Computed values

We ran HISS on LaGdY2Bi2 (space group C2/m) and found that its magnetization M is 1.55 μB per atom.